Simulation summary

Task: estimate the r²SCAN+rVV10 result for the etch step *Al + *NH2 + HF(g) + H2O(g) → *Al-F + H2O(g) + NH3(g) (HF turning NH2 into NH3, with H2O as the proton's relay) on NH₂- and H-covered (10-10) face of AlN (one NH₂ on each topmost aluminum, one H on each topmost nitrogen) (0.93 nm² supercell) (remark: not checked against measurements).
Answer: activation barrier (from an intermediate) 0.32 eV, ETS (relative to separated reactants) -1.33 eV and reverse barrier from the adsorbed products 0.31 eV

Q: What does transition-state theory on ωB97M-V//r²SCAN+rVV10 give for the reaction N-HfCl3* + N2H4 → N-HfCl2(NHNH2)* + HCl (co-reactant's ligand exchange; following N-H* + HfCl4 → N-HfCl3* + HCl; the grafted Hf is bonded to one N and three NH2 of the surface) on NH₂/NH-terminated β-Si₃N₄(0001) (6.0 NH₂ nm⁻², 6.0 NH nm⁻²) (surface cell area 1.50 nm²) (remark: r2SCAN+rVV10 missed its lab check on barriers; a higher saddle may lie on the way; the products lie above the transition state)?
A: The log rate (base 10, s⁻¹ per free site) with the gas at 1 Torr as the initial state, at 100 °C is -9.4, the log rate (base 10, s⁻¹ per free site) with the gas at 1 Torr as the initial state, at 200 °C is -7.4, the log rate (base 10, s⁻¹ per free site) with the gas at 1 Torr as the initial state, at 300 °C is -6.0, the log rate (base 10, s⁻¹ per free site) with the gas at 1 Torr as the initial state, at 400 °C is -5.0, the log10(k/s⁻¹) from an intermediate at 100 °C is -5.0 and the log10(k/s⁻¹) from an intermediate at 200 °C is -1.3.

Task: estimate the binary-encounter-Bethe (BEB) theory on Hartree-Fock orbitals with an ωB97M-V threshold result for gaseous Si(NMe2)4 (name: tetrakis(dimethylamino)silane) (remark: not checked against measurements).
Answer: total electron-impact ionization cross section at 8 eV 0.0413 Å², total electron-impact ionization cross section at 10 eV 0.608 Å², total electron-impact ionization cross section at 12 eV 1.76 Å², total electron-impact ionization cross section at 15 eV 4.11 Å², total electron-impact ionization cross section at 20 eV 11.0 Å² and total electron-impact ionization cross section at 30 eV 21.8 Å²

Task: estimate the r²SCAN+rVV10//rev-vdW-DF2 result for splitting of Mo(CH₂CHCHCH₂)(CH₂CHCHCH)* into co-products Mo(CH₂CHCHCH₂)* and CH₂CHCHCH* on the (110) face of molybdenum (remark: this method puts whole depositions too far uphill).
Answer: ΔE of reaction with adsorbates at infinite separation -0.17 eV

Q: What does r²SCAN+rVV10 give for the reaction SiHCl2* → SiCl2* + H* (decomposition of an adsorbed fragment; the group's H moves to a surface Si atom that is three or more bonds from its site, and its Si atom bonds to a surface Ge atom that is two bonds from its site) at the two atoms of one dimer (Si-SiHCl2 and Si-H) on otherwise clean Si₀.₅Ge₀.₅(001)-(2×1) strained to the Si lattice constant (−2.0%) (surface cell area 2.36 nm²) (remark: one random arrangement of the alloy; the reference surface relaxed to a lower form)?
A: The TS distance between the H and Si atoms that become bonded is 2.06 Å, the TS distance between the Si and Ge atoms that become bonded is 2.51 Å, the TS bond length of the Si–H bond that is cleaved is 1.72 Å and the minimum possible magnitude of the imaginary frequency at the saddle point is 312 cm^-1.

Task: estimate the HSE06 (partly with r²SCAN force constants) + T-matrix and Boltzmann transport result for the P_Sb defect in AlSb (space group F-43m) (neutral charge state, defect density 1×10²⁰ cm⁻³) (remark: the same calculation in r2SCAN missed its lab check).
Answer: mean inverse phonon lifetime at 0.5 THz from defect-induced force-constant changes alone 0.0047 ns⁻¹, mean inverse phonon lifetime at 1 THz from defect-induced force-constant changes alone 0.11 ns⁻¹, mean inverse phonon lifetime at 1.5 THz from defect-induced force-constant changes alone 1.3 ns⁻¹, mean inverse phonon lifetime at 2 THz from defect-induced force-constant changes alone 9.9 ns⁻¹ and mean inverse phonon lifetime at 3 THz from defect-induced force-constant changes alone 34 ns⁻¹

Q: What does HSE06 on r²SCAN+rVV10 geometries give for a (111) slab in vacuum with 4 cation layers cleaved from bulk cubic HfO₂ (space group P-43m) (clean slab with symmetry constraints) (remark: not checked against measurements; keeps its phase only while its symmetry is held; the k-mesh can miss a band edge)?
A: The higher of the two faces' vacuum levels minus the valence band edge energy is 7.77 eV, the ionisation energy on the lower-vacuum-level side is 7.72 eV, the χ (face with higher E_vac) is 2.15 eV, the electron affinity of the surface with the lower vacuum level is 2.11 eV and the calculated electronic band gap (counting any surface states) is 5.62 eV.

Task: estimate the r²SCAN + one-dimensional multiphonon theory with HSE06 coupling result for the C_O defect in α-quartz SiO₂ (total magnetization (μB): 2 for q = 0, 1 for q = -1) (remark: from an extrapolated curve; depends on where the coupling is taken; such values missed their lab check badly, and real capture can be far faster).
Answer: direct nonradiative multiphonon electron capture cross section at T = 300 K, initial charge state 0 1.5e-17 cm²

Task: estimate the r²SCAN-D4/SMD//B3LYP-D4 result for the aqueous cleavage of the Si-O bond of Si(OSiH3)2(CH3)-OSiH3 (a cluster model of a low-k organosilicate) by acetic acid (direct mechanism with no adduct intermediate, 3 additional explicit waters, etchant concentration 1 mol/L) (remark: this method missed its lab check; the change with temperature is unreliable).
Answer: log10 of the per-bond transition state theory rate in s⁻¹ at 80 °C in 1 M etchant -1.6

Task: estimate the PBE0-D3(BJ) on r²SCAN+rVV10 geometries result for one He atom in amorphous ZrO2 (at one cell's lowest site, centred 2.43 Å from the nearest atom of the undisturbed glass, closest contact He to Zr 2.48 Å) (remark: not checked against measurements; a learned potential made the glass).
Answer: energy of solution from the gas phase (negative if energetically favourable) 0.18 eV

Q: What does a collision-limit estimate on CCSD(T)//PBE0-D3(BJ) give for the gas-phase reaction MoMe6 → MoMe5 + Me (remark: not checked against measurements)?
A: The upper bound on log10(k∞/s⁻¹) at 200 °C is 7.6, the upper bound on log10(k∞/s⁻¹) at 300 °C is 9.8 and the upper bound on log10(k∞/s⁻¹) at 400 °C is 11.2.

Q: What does rev-vdW-DF2 give for the elementary step W(CH₃)* → W* + CH₃* on the Si-terminated (112) surface of the tetragonal polymorph of WSi₂ (remark: this method puts whole depositions too far uphill)?
A: The ΔE of reaction with adsorbates at infinite separation is 0.03 eV.